Calculated properties

- orthorhombic SrLaVO<sub>4</sub> in Cmcm: BLYP (remark: doubtful: it includes the strain energy of another functional's geometry) relative energy vs. I4mm ordering 2.895 meV per atom
- K4Ca4AsP3 in Pmm2: HSE relative energy vs. I4mm ordering 0.074 meV per atom